Simulation summary

Within r2SCAN, LiBa4SbSe3 [P6_3/mmc, #194] is found to have a net spin moment of 0.00 Bohr magnetons per atom.